DFT results

Compound; System; Method; Remark; ¹⁷O NMR quadrupolar coupling parameter C_Q [MHz]; EFG asymmetry parameter η
amorphous InGaZnO4; O atom (bonded to 2 In and 2 Ga at 1.90 to 2.26 Å), defect-free quenched configuration #8; DFT-r2SCAN; "such values missed their lab check; a learned potential made the glass"; 2.43; 0.36